α-cristobalite SiO2(101) surface with 4.9 single silanol groups per nm², Ta atom (in Cl3HTa; bonded to H and 3 Cl, and to 2 O of the surface) of the adsorbed product of the step O-TaCl4* + SiH4 → O-TaHCl3* + SiH3Cl (earlier: TaCl5 binds at O-H and loses Cl as HCl), adsorbed at an areal density of 0.61/nm² by HSE06 ΔSCF on r²SCAN+rVV10 geometries (remark: its lab check passed, but had no case like this; its calibration, in a metal, may not carry over; the product may have lower forms; less sure for a transition metal in a compound) => Ta 4f7/2 core-electron binding energy (CEBE) from the adsorbate-free substrate's vacuum level on a scale anchored to one measured line 32.63 eV
bare Ru(0001) surface, (cyclopentadienyl)tris(dimethylamido)hafnium adsorbed on a full inhibitor layer of ethanol (bound by EtOH → C2H5O* + ½ H2; 5.7 per nm²), less one molecule per cell,, slab cell with a surface area of 1.57 nm² by r²SCAN+rVV10 => d_min(N_molecule–H_inhibitor) 2.49 Å, height of the precursor Hf atom above the topmost heavy atom of the undisturbed layer 3.5 Å, net charge of the adsorbed molecule by Bader charge analysis 0.01 e
Ge(100)-(2×1) with every dimer capped by one OH and one H, the OH groups aligned on one side of the row, N atom (in C6H18HfN3; bonded to 2 C and Hf; one of 3 alike) of the adsorbed product of the step O-H* + Hf(NMe2)4 → O-Hf(NMe2)3* + HNMe2, adsorbed at an areal density of 0.78/nm² by r²SCAN on r²SCAN+rVV10 geometries (remark: the product may have lower forms) => Q_Bader of N (ground state) -1.30 e, Bader charge on N in the core-hole state, including the charge of the hole -1.20 e, screening electrons gained by the adsorbate with the core hole (Bader count, which overstates charge transfer) 0.14, range (max − min) of N 1s shifts over like atoms in the initial-state approximation 0.18 eV
Si interstitial inside the layer of free-standing monolayer 2H-WS2 by r²SCAN+rVV10 (remark: the same atoms are lower as another defect; not checked against measurements) => formation energy when neutral (from diamond-structure Si) 5.13 eV
bare W(110), reaction Hf(NMe2)4 → Hf(NMe2)3* + NMe2* (Hf(NMe2)4 = tetrakis(dimethylamido)hafnium) at a full inhibitor layer of 1,3-dimethylimidazol-2-ylidene (bound by IMe → C5H7N2* + ½ H2; 3.4 per nm²), less one molecule per cell,, 1.48 nm² cell, gas at 10 Pa by transition-state theory on optB88-vdW//r²SCAN+rVV10 (remark: not checked against measurements; the product can fall back, so it assumes a further step that takes 1 s; with estimated vibrations) => lg(r_net / s⁻¹) per site, competing pathways excluded, T = 150 °C -26.2, lg(r_net / s⁻¹) per site, competing pathways excluded, T = 250 °C -25.0, lg(r_net / s⁻¹) per site, competing pathways excluded, T = 350 °C -24.1
gaseous AlMe(OMe)⁺, singlet, cation of: methoxo(methyl)aluminium by ωB97X-D3(BJ) => aluminum–carbon distance (centre to ligand) 1.905 Å, distance between Al and O 1.598 Å, C-Al-O bond angle 180 °
zinc(II) oxide (ZnO) (P6_3mc), substitutional Se on the O site at the (10-10) IDB*, q = 0 by HSE06 on r²SCAN geometries (remark: not checked against measurements) => ΔE_seg (site adjacent to the fault plane, nearest position, negative = segregation favored) 0.070 eV, E_seg at the most stable site near the fault, negative for binding -0.012 eV
NH2N adsorbed on Cu(111) by rev-vdW-DF2 => net adsorbate charge (Bader partitioning of the electron density) -0.46 e, ΔΦ (after minus before adsorption) at one adsorbate per 0.9 nm² -0.83 eV, maximum harmonic vibrational wavenumber of the adsorbate 3458 1/cm
wurtzite AlN (P63mc), interstitial H, charge -1, C3v symmetry, local vibrational mode: the 2nd highest of 2 by RPBE at r²SCAN's lattice => harmonic vibrational frequency 1342 1/cm
β-Si3N4 (P63/m), Al on Si's site, net spin 1 μB at charge 0 and 0 μB at charge -1 by DFT-r2SCAN => configuration coordinate displacement ΔQ for the 0/-1 transition 0.62 amu^½ Å, largest atomic displacement between the 0 and -1 charge states 0.06 Å
a 4-layer stack of WSe2 in AbA BcB CaC BcB stacking, sites lettered from the bottom, anions in capitals by DFT (LDA) (remark: not checked against measurements) => Δz between the facing atomic planes of layers 1 and 2 (bottom layer = 1) 3.079 Å, Δz between the facing atomic planes of layers 2 and 3 (bottom layer = 1) 3.086 Å, Δz between the facing atomic planes of layers 3 and 4 (bottom layer = 1) 3.079 Å
SiI2 on the Si-terminated PtSi(011) surface (axes b < a < c) by RPBE//rev-vdW-DF2 (remark: the same calculation in rev-vdW-DF2 missed its lab check) => chemisorption or physisorption energy (negative if bound) -1.36 eV, E_f [HI(g)/SiH4(g)/H2(g) reference] -1.39 eV